DFT results

B$_{7}$P$_{2}$As$_{3}$Sb$_{2}$ (R3m, rhombohedral) | PBEsol | lowest Γ-point phonon frequency excluding acoustic modes (imaginary reported as negative) 64.52 cm-1 | mean high-frequency relative permittivity 10.30 | average lattice thermal conductivity at room temperature 161.0 W/m-K | κ$_{L}$ perpendicular to c at room temperature 215.9 W/m-K | isotopically pure lattice thermal conductivity κ$_{pure}$ at room temperature, averaged over x, y and z 181.5 W/m-K | mean long-wavelength refractive index 3.209
SnPt3O8 (C2/m) | PBEsol | formation enthalpy -0.88 eV per atom